First-principles data

DFT-r2SCAN gives a substitutional chlorine impurity at the oxygen site (ClO) (next to 2 Ca and 3 Ti) in orthorhombic CaTi2O4 in No. 63 (substitution level 1/24) a substitutional energy of 4.85 eV.
DFT-r2SCAN gives a substitutional gold impurity at the silver site (AuAg) (next to 1 Ag, 1 In and 7 La) in triclinic La3Ag3In in No. 2 (substitution level 1/12) a substitutional energy of -1.21 eV.
DFT-HSE06 gives a substitutional lanthanum impurity at the strontium site (LaSr) in tetragonal SrCa2Ga2 in No. 127 (substitution level 1/6) (remark: doubtful) a substitutional energy of -0.09 eV.
DFT-PBEsol predicts that a substitutional tin impurity at the arsenic site (SnAs) in monoclinic In6P5As in No. 6 (substitution level 1/4) (remark: doubtful) has a substitutional energy of 1.55 eV.
r²SCAN+rVV10 gives a substitutional antimony impurity at the sulfur site (SbS) in rhombohedral Ga2SeS in No. 160 (substitution level 1/7) (remark: doubtful: it includes the strain energy of another functional's geometry) a substitutional energy of 2.19 eV.
DFT-PBEsol gives a substitutional nitrogen impurity at the carbon site (NC) in tetragonal Sc4CSn2 in No. 139 (substitution level 1/5) a substitutional energy of -2.26 eV.
DFT-PBEsol predicts that a substitutional silicon impurity at the carbon site (SiC) (site 5 of 6) in trigonal Cr3Ta2NbC6 in No. 156 (substitution level 1/24) has a substitutional energy of 0.51 eV.
PET-OMAD-S (machine-learned potential) gives a substitutional vanadium impurity at the tungsten site in rhombohedral TaW2Mo2 in No. 166 (substitution level 1/14) a substitutional energy of -0.15 eV.